{"formula": "indium gallium oxide (amorphous, 1 In per 1 Ga)", "case": "In atom (bonded to 5 O at 2.11 to 2.18 Å), defect-free, melt-quenched sample 5", "xc": "HSE06 on r²SCAN geometries", "remark": "such values missed their lab check, which had only other elements; a learned potential made the glass", "C_Q (e²qQ/h) of ¹¹⁵In [MHz]": 215}
{"formula": "indium gallium oxide (amorphous, 2 In per 1 Ga)", "case": "In atom (bonded to 5 O; 3.85 Å from the defect) at an O vacancy (charge +2; the missing O was bonded to 2 In and 1 Ga; nearest metals Ga at 2.0 Å, In at 2.2 Å, In at 2.6 Å, In at 3.0 Å and Ga at 3.4 Å)", "xc": "r2SCAN meta-GGA", "remark": "such values missed their lab check, which had only other elements; a learned potential made the glass", "C_Q (e²qQ/h) of ¹¹⁵In [MHz]": -118, "electric-field-gradient (EFG) asymmetry η": 0.73}